pristine Cu(111), C atom (bonded to 3 H and C; 2.9 Å above the adsorbate-free surface's top heavy atom) of intact adsorbed AlEt3, surface concentration Γ = 1.14 nm⁻² | r2SCAN+rVV10 | minimum bond distance r_min(C–H) 1.09 angstrom | longest C–H bond 1.10 angstrom | interatomic distance between bonded C atoms 1.53 angstrom
C2H4 adsorbed on bare AlN(10-10), coverage 1.08 per nm², intact | RPBE-D3//r2SCAN+rVV10 (remark: not checked against measurements) | adsorption energy, defined as E(adsorbate/surface) − E(surface) − E(free adsorbate) -1.50 eV
ZnTe [F-43m], N on Te's site next to interstitial H, charge 0, C3v symmetry, local vibrational mode: the highest of 5, mainly a stretch of N-H | HSE06 at r2SCAN's lattice | harmonic frequency calculated in the 64-atom host supercell with one k-point 3433 cm^-1
AlBr3* on Al-terminated Al3Ti(110) | optB88-vdW//rev-vdW-DF2 (remark: the same calculation in rev-vdW-DF2 missed its lab check) | energy of adsorption (negative = exothermic) -2.18 eV | formation energy w.r.t. Al(s) + HBr(g) + H2(g) -5.44 eV
GeAsSe [Pnna], interstitial F | DD-RSH-CAM | dNN(F–As) at q = +1 1.71 angstrom | dNN(F–Ge) at q = -1 1.84 angstrom
near-interfacial V_O defect containing 2 added F atoms, a-SiO2 on a-InGaZnO4, z = 3.1 Å into amorphous InGaZnO4, with z = 0 at interface 2 | r²SCAN (remark: one site in one model; a lower structure may be missing; not checked against measurements) | ΔE_pass relative to F2 molecules, EF at mid-gap of a-InGaZnO4 (negative = exothermic) -6.64 eV | passivation reaction energy using 2 HF as the source and giving off H2 (negative for exothermic), with EF at mid-gap of amorphous InGaZnO4 -1.01 eV
CH2NH* on Si-terminated Mo3Si(110) | rev-vdW-DF2 (remark: this method missed its lab check on binding energies) | adsorption free energy in the harmonic approximation at 200 °C and 10 Pa -0.33 eV | adsorption free energy in the harmonic approximation at 300 °C and 10 Pa -0.06 eV | adsorption free energy in the harmonic approximation at 400 °C and 10 Pa 0.21 eV
gas-phase dissociative ionization e⁻ + ZnEt2(NMe3) → ZnEt2 + NMe3⁺ + 2 e⁻ | ωB97M-V//ωB97X-D3(BJ) (remark: not checked against measurements) | thermochemical onset at 0 K 8.17 eV
O substituting for one Ru atom at a depth of 2.2 Å in Ru/Si-terminated RuSi(110) (CsCl structure), oxygen relaxes away from the ideal site | rev-vdW-DF2 (remark: this method missed its lab check on pure metals; metastable, as the impurity lies over 1 eV lower away from the site) | substitution energy of O for Ru (O referenced to gas-phase H2O minus H2, Ru to solid Ru) 3.15 eV | energy of the impurity at this site relative to the same kind of site 4.2 Å deep (negative means more stable here) -0.34 eV
interstitial H in amorphous In-Ga-Zn oxide (In:Ga:Zn = 4:2:3), 168-atom sample no. 4, Fermi level at the conduction band minimum, against ½H2 | HSE06 (remark: a learned potential made the glass; not checked against measurements) | formation energy at the most stable site in charge state +1 -1.48 eV | minimum E_form over sites (q = -1, non-hydride structures omitted at q = -1) 0.61 eV
the transition state for diffusion of N into the Ni/Si-terminated NiSi(111) surface, axes b < a < c, the most weakly bound atom of an adsorbed layer of 5.2 N atoms/nm² (4 per cell), with the others left on the surface, between its most stable site up to 2.15 Å deep and that 2.15 to 4.3 Å deep | rev-vdW-DF2 (remark: the layer reconstructs the surface, and other reconstructions may be lower) | height of the nitrogen atom over the uppermost atoms of the pristine surface -3.24 angstrom | r(N–nearest Si) 1.76 angstrom | r(N–nearest Ni) 1.91 angstrom | shortest distance from this nitrogen atom to another nitrogen atom of the layer 5.25 angstrom | atoms-in-molecules (AIM) charge of nitrogen -1.79 e
pristine (101) face of TiO2 in the anatase structure, ordered monolayer of the phosphonic acid C4H11O3P (R-PO(OH)2 → RPO3H* + H*, R = butyl, H* on a surface anion), 5.17 molecules/nm², 2 per cell | rev-vdW-DF2 (remark: this kind of calculation missed its lab check; such tilts were far too large; protons moved, so the layer isn't quite the equation's product) | average tail tilt angle from the surface normal 15 deg
amorphous HfO2 surface with an OH density of 6.7 nm⁻², reaction O-[C3H9Si]* + Hf(NMe2)4 → O-Hf(NMe2)3* + [C3H9Si]NMe2 (Hf(NMe2)4 = tetrakis(dimethylamido)hafnium) at a full inhibitor layer of (dimethylamino)trimethylsilane (bound by SiMe3(NMe2) + H* → SiC3H9* + C2H7N; 2.5 per nm²), less one molecule per cell,, 1.19 nm² supercell | HSE06-D3(BJ)//r2SCAN+rVV10 (remark: not checked against measurements; one patch of a glass that a learned potential made; other bonds change too) | ΔEr for forming the adsorbed products from the non-interacting reactants -1.72 eV | net reaction energy with reactants and products at infinite separation -0.69 eV
SiMe3F adsorbed on Si(100)-(2×1), with one OH and one H on each dimer, and every OH on the same side of the row, coverage 0.85 per nm², intact | r2SCAN+rVV10 | shortest hydrogen bond donated by surface O-H groups, H···F distance 1.85 angstrom | largest change in silicon-fluorine bond length on adsorption 0.021 angstrom
4H-SiC, Zr_{Si} center, charge-state-specific ground-state geometry | DD-r2SCAN (remark: not checked against measurements) | minimum principal component of the elastic dipole tensor for q = 0 (positive = expansive) 11.5 eV | P2 (q = 0), elastic dipole tensor eigenvalue with P1 ≤ P2 ≤ P3 (positive for expansion) 17.8 eV | largest eigenvalue of the defect force-dipole tensor at charge 0 (positive when the defect expands the lattice) 17.8 eV
amorphous In-Ga-Zn-O (In:Ga:Zn = 5:1:3), O atom (neighbours In at 2.07 Å (which has 5 O), In at 2.12 Å (6 O), In at 2.23 Å (5 O), In at 2.28 Å (5 O); 2.43 Å from the defect) at an O vacancy (charge +2; the missing O was bonded to 3 In; nearest metals In at 2.1 Å, In at 2.4 Å, In at 2.5 Å, Ga at 3.1 Å and Zn at 3.5 Å) | LAK on r2SCAN geometries (remark: such values missed their lab check; a learned potential made the glass; the sign means little, as η is near 1) | ¹⁷O quadrupolar coupling constant C_Q 1.65 MHz | quadrupole asymmetry parameter η 0.64
gaseous PH(NHMe)2, name: bis(methylamino)phosphine | binary-encounter-Bethe (BEB) theory on Hartree-Fock orbitals with an ωB97M-V threshold (remark: not checked against measurements) | electron-impact TICS at 10 eV 0.310 Å² | electron-impact TICS at 12 eV 1.08 Å² | electron-impact TICS at 15 eV 2.36 Å² | electron-impact TICS at 20 eV 5.25 Å² | electron-impact TICS at 30 eV 9.65 Å² | electron-impact TICS at 50 eV 13.3 Å²
neighbouring pair of S vacancies in one S sublayer of free-standing monolayer 1T-SnS2 | dielectric-dependent range-separated hybrid r2SCAN (remark: the same atoms are lower as another defect; such values missed their lab check) | ε(1+/0) − Ev 2.10 eV | Ec − ε(1+/0) 1.48 eV | position of the +1/0 defect transition level relative to E_vac -5.92 eV | ε(0/1−) − Ev 3.04 eV | Ec − ε(0/1−) 0.55 eV | position of the 0/-1 defect transition level relative to E_vac -4.99 eV
cyclo[C(CH(CH3)2)CH2CH2C(CH3)CHCH]* on Ru(10-11) | optB88-vdW//rev-vdW-DF2 (remark: the same calculation in rev-vdW-DF2 missed its lab check; some starts fell apart, so it may be short-lived) | energy of adsorption (negative = exothermic) -2.78 eV | reaction energy of formation from gaseous CH4 and gaseous H2 5.85 eV
gaseous RuMeCl2, name: dichloro(methyl)ruthenium | ωB97X-D3(BJ) | ZPE 1.046 eV | min. harmonic vib. freq. 60 cm^-1 | ω_max (harmonic) 3185 cm^-1
hydroxylated monoclinic ZrO2(-111), with 4.5 bridging OH per nm², reaction C4H9O2* + H2O → C4H10O2 + OH* at a full inhibitor layer of butanal (bound by butanal + H* → C4H9O*; 3.0 per nm²), 1.33 nm² cell, gas at 10 Pa | transition-state theory on r2SCAN+rVV10 (remark: this method missed its lab check on layers' densities and losses) | Arrhenius desorption energy E_des of the gaseous product, T = 250 °C 1.47 eV | log10(A_des / s⁻¹) for the gaseous product at 250 °C 18.8 | log10 of the desorption rate constant of the gaseous product in s⁻¹ at 250 °C 4.7
P at the Σ3 (110) twist grain boundary in bcc Mo, substituting for Mo, 1.19 solute atoms per nm² | r²SCAN | nearest-neighbour P–Mo spacing (minimum) 2.59 angstrom | QTAIM (Bader) atomic charge of the P solute -1.07 e | normal expansion relative to the clean grain boundary -0.04 angstrom
gaseous SiH(CH3)2(OCH3) | ωB97X-D3(BJ) | total dipole moment 0.95 D
amorphous Ga-Zn oxide (Ga:Zn = 1:2), O atom (bonded to 1 Ga and 3 Zn at 1.87 to 2.47 Å), defect-free, quenched sample 2 | HSE06 on r2SCAN geometries (remark: such values missed their lab check; a learned potential made the glass) | ¹⁷O quadrupolar coupling constant C_Q -3.67 MHz
amorphous In-Ga-Zn-O (In:Ga:Zn = 1:2:1), O atom (bonded to 1 In and 2 Ga; to 2 In and 2 Ga without the defect; 2.70 Å from the defect) at interstitial H (charge -1; as a hydroxyl; nearest metals Ga at 2.3 Å, In at 2.5 Å, Ga at 2.6 Å, In at 2.8 Å and Ga at 2.9 Å) | HSE06 on r2SCAN geometries (remark: such values missed their lab check; a learned potential made the glass; it may ionize in a larger cell; metals trap two of the electrons, and in HSE06 such forms are almost never as stable as charge +1; includes a lasting rearrangement of the glass) | ¹⁷O quadrupolar coupling constant C_Q 5.38 MHz
α-cristobalite SiO2(101) surface with 4.9 single silanol groups per nm², C atom (in C7H12NZr; bonded to 3 H and N; one of 2 alike) of the adsorbed product of the step O-Zr(C5H5)(NMe2)2* → O-ZrH(C5H5)(NMe2)* + MeN=CH2 (earlier: ZrCp(NMe2)3 binds at O-H and loses NMe2 as HNMe2), surface concentration Γ = 0.61 nm⁻² | PBEsol ΔSCF on r2SCAN+rVV10 geometries (remark: not checked against measurements; the product may have lower forms) | C 1s BE shift vs. C bonded to 3 H and N in ZrCp(NMe2)3(g) 0.04 eV
single gas-phase pair of neutral Ru and W atoms, collision: head-on, energy: CM frame, electronic state: lowest found | scalar-relativistic Hartree-Fock (remark: not checked against measurements) | distance of closest approach at 300 eV 0.944 angstrom | distance of closest approach at 1000 eV 0.718 angstrom | distance of closest approach at 3000 eV 0.528 angstrom
gaseous GeCl3(OSiMe3), name: trichloro(trimethylsiloxy)germane | B2GP-PLYP-D3(BJ)//ωB97X-D3(BJ) (remark: not checked against measurements) | ionisation energy (vertical) 10.49 eV | adiabatic ionisation energy 9.43 eV | electron affinity at the fixed neutral geometry 0.14 eV | adiabatic electron affinity 1.58 eV | anion vertical electron detachment energy (VEDE) 3.38 eV
the gas-phase reaction SiMe3(iPr) → SiHMe3 + propene | r2SCAN-D4//PBE0-D3(BJ) (remark: not checked against measurements) | 298 K reaction enthalpy 114.9 kJ mol⁻¹
HfZrO4 [Pc], F on O's site next to N on O's site, an ordered alloy, in its lowest form at each charge | DD-r2SCAN (remark: the supercell may bias an open shell's anisotropy; not checked against measurements) | minimum principal component of the elastic dipole tensor, charge state -1, Fermi level at the valence band maximum (positive for expansion) 1.4 eV | intermediate principal value of the force dipole tensor (elastic dipole, positive for dilation of the crystal) in the -1 charge state, EF at the valence band top 8.1 eV | largest elastic dipole eigenvalue at charge -1, Fermi energy at the valence-band maximum (positive if the lattice expands) 14.0 eV
gas-phase reaction SiMe2(NMe2)2 + NH3 → SiMe(NH2)(NMe2)2 + CH4 | transition-state theory on ωB97M-V//PBE0-D3(BJ) (remark: not checked against measurements; the barrier from the reactants' complex may be much higher) | log10 of the pseudo-first-order rate constant in s⁻¹ at 100 Pa of co-reactant and 200 °C -22.2 | log10 of the pseudo-first-order rate constant in s⁻¹ at 100 Pa of co-reactant and 300 °C -18.0 | log10 of the pseudo-first-order rate constant in s⁻¹ at 100 Pa of co-reactant and 400 °C -14.9
reaction Ni(CH3N(CH2)CH2CH(CH3)O)* → Ni* + CH3N(CH2)CH2CH(CH3)O* on Ni-terminated δ-Ni2Si(100) (axes b < a < c) | harmonic transition-state theory on optB88-vdW//rev-vdW-DF2 (remark: the same calculation in rev-vdW-DF2 missed its lab check on barriers; the barrier may be too low, as DFT didn't follow the whole path; DFT didn't follow the whole path) | log₁₀ of the forward rate constant kf (s⁻¹) at 200 °C 3.2 | log₁₀ of the forward rate constant kf (s⁻¹) at 300 °C 5.0 | log₁₀ of the forward rate constant kf (s⁻¹) at 400 °C 6.2 | log10 of the reverse rate constant in s⁻¹ at 300 °C, per site at unit coverages 3.1